DFT results

Rb$_{5}$SrNbAs$_{4}$ (No. 9)
functional: r²SCAN+rVV10
distance between the nearest niobium and arsenic atoms: 2.49 angstrom
distance between the nearest strontium and arsenic atoms: 3.17 angstrom
distance between the nearest rubidium and arsenic atoms: 3.37 angstrom

La$_{8}$Sn$_{5}$As (No. 82)
functional: r²SCAN
distance between the nearest lanthanum and arsenic atoms: 3.13 angstrom
distance between the nearest lanthanum and tin atoms: 3.23 angstrom

MoCrP$_{2}$ (No. 194)
functional: r²SCAN
distance between the nearest chromium and phosphorus atoms: 2.42 angstrom
distance between the nearest molybdenum and phosphorus atoms: 2.46 angstrom

LiBaErS$_{3}$ (No. 63)
functional: r²SCAN
distance between the nearest lithium and sulfur atoms: 2.37 angstrom
distance between the nearest erbium and sulfur atoms: 2.70 angstrom
distance between the nearest barium and sulfur atoms: 3.16 angstrom

Sr$_{2}$SeF$_{2}$ (No. 139)
functional: r²SCAN
distance between the nearest strontium and fluorine atoms: 2.46 angstrom
distance between the nearest strontium and selenium atoms: 3.35 angstrom

Ag2Mg2TeO6 (C2/m)
functional: r²SCAN
distance between the nearest tellurium and oxygen atoms: 1.89 angstrom
distance between the nearest magnesium and oxygen atoms: 2.07 angstrom
distance between the nearest silver and oxygen atoms: 2.10 angstrom

BaSrPb$_{2}$O$_{6}$ (No. 26)
functional: r²SCAN
distance between the nearest lead and oxygen atoms: 2.16 angstrom
distance between the nearest strontium and oxygen atoms: 2.53 angstrom
distance between the nearest barium and oxygen atoms: 2.64 angstrom

DyHoCF$_{2}$ (No. 156)
functional: r²SCAN
distance between the nearest holmium and fluorine atoms: 2.36 angstrom
distance between the nearest dysprosium and fluorine atoms: 2.38 angstrom
distance between the nearest holmium and carbon atoms: 2.50 angstrom